DFT results

Within r2SCAN, In2Bi2S3O3 (P1) is found to have an average distance from S to its 4 nearest neighbors of 2.736 Å.
Within PBEsol, SnHgNa2SeS3 (P1) is found to have an average distance from S to its 4 nearest neighbors of 2.620 Å.
Cd4MgTeS4 (Imm2) was studied in r2SCAN, where its average distance from S to its 4 nearest neighbors equals 2.546 Å.
Within HSE06, Li2Ga2SeS3 (C2) is found to have an average distance from S to its 4 nearest neighbors of 2.363 Å and an average distance from Se to its 4 nearest neighbors of 2.468 Å.
Within r2SCAN, CuGa2AsSeS (C2221) is found to have an average distance from S to its 4 nearest neighbors of 2.311 Å.
Within r2SCAN, GaHg2CuSe3S (P1) is found to have an average distance from S to its 4 nearest neighbors of 2.442 Å.
Within r2SCAN, SnHgAg2Se2S2 (C2) is found to have an average distance from S to its 4 nearest neighbors of 2.522 Å and an average distance from Se to its 4 nearest neighbors of 2.646 Å.
Within r2SCAN, Cd4Hg2TeSSe4 (Cm) is found to have an average distance from S to its 4 nearest neighbors of 2.576 Å and an average distance from Te to its 4 nearest neighbors of 2.798 Å.
ZrMg2S4 (C2/m) was studied in r2SCAN, where its average distance from S to its 4 nearest neighbors equals 2.550 Å.
HgCu2GeTe2SSe (Cm) was studied in r2SCAN, where its average distance from S to its 4 nearest neighbors equals 2.399 Å and its average distance from Te to its 4 nearest neighbors equals 2.626 Å.
Within HSE06, Au4Ag4SeS3 (Cm) is found to have an average distance from S to its 4 nearest neighbors of 2.419 Å and an average distance from Se to its 4 nearest neighbors of 2.516 Å.
Sn2Bi2S5 (Cm) was studied in r2SCAN, where its average distance from S to its 4 nearest neighbors equals 2.830 Å.